Simulation summary

crystal & space group & system & method & remark & result \\
\hline
Al$_2$Se$_5$ & I4/m & - & DFT-LDA & - & ε$_s$ 20 \\
Sc2ZrN3 & Immm & - & r²SCAN & - & volume per atom 12 A^3/atom \\
LiScSeTe & P3m1 & - & r2SCAN+rVV10 & - & m$_e$* 1.05 mₑ \\
LuCoIrGe2 & No. 119 & - & GGA-PBEsol & - & volume per atom 16 A^3/atom \\
Ba$_2$PbSrO$_4$ & P4/mmm & - & DFT-LDA & doubtful: the cell and its end members may not have kept one structure & enthalpy of mixing ΔH$_{mix}$ from the Pm-3m end members Ba$_3$SrO$_4$ and Pb$_3$SrO$_4$ -18.05 meV per atom \\
CdBeSe2 & I-42d & - & r2SCANh & - & calculated band gap 2.9 eV \\
Zn$_4$CuSi & P4/mmm & - & GGA-PBEsol & - & ρ$_0$ × λ (∥ c) 10.80 10⁻¹⁶ Ω m² \\
ordered Al$_{0.75}$In$_{0.25}$P$_{0.5}$As$_{0.25}$Sb$_{0.25}$ & P1 & - & PET-OMat-S (machine-learned potential) & - & arithmetic mean of the Voigt and Reuss shear moduli 35.33 GPa; E$_{VRH}$ 89.35 GPa; highest zone-center phonon frequency of the computed cell 410.5 cm-1; enthalpy of mixing ΔH$_{mix}$ from the I-4 end members In$_4$P$_2$AsSb and Al$_4$P$_2$AsSb 2.708 meV per atom; Poisson's ratio (Voigt–Reuss–Hill average) 0.264; Vickers hardness predicted by an empirical model 5.336 GPa \\
PtCdAgZn & P4mm & - & r²SCAN & - & N(E) within ~0.2 eV of E$_F$ 0.296 states/eV per atom; isotropically averaged Drude plasma energy 7.038 eV; basal-plane Drude plasma energy ħω_p 6.861 eV; Drude plasma frequency for light polarized along c 7.380 eV; direction-averaged resistivity scaling figure of merit (ρ$_{0λ}$) 10.93 10⁻¹⁶ Ω m²; basal-plane ρλ 11.05 10⁻¹⁶ Ω m² \\
ordered RbAu$_3$Si$_{0.5}$Ge$_{0.5}$ & R3m & - & PBE0 & - & volume per atom 24 A^3/atom \\
HfRuTe & F-43m & - & WC & - & volume per atom 20 A^3/atom \\
ordered Hg$_{0.75}$Zn$_{0.25}$Te & Pm & -2.4% uniaxial strain along [100] & Stillinger-Weber (force field) & - & volume per atom 32 A^3/atom \\